* NaTeO2Br [P21/m]: r2SCAN meta-GGA mh* at 12° from [10−1] 0.73 m_e, hole effective mass along the b axis 1.4 m_e, mh* at 7° from [101] 2.1 m_e